Computed values

The point defect Ba_La (next to 4 Pd and 8 Si) in La2PdSi3 [Fmmm] (1 in 8) was studied in DFT-r2SCAN, where its ΔE_sub equals 1.23 eV.
Within r2SCAN+SOC, the point defect Zn_Ga in Pt4GaSn [P4/mmm] (1 in 4) (remark: doubtful: it includes the strain energy of another functional's geometry) is found to have a ΔE_sub of 0.90 eV.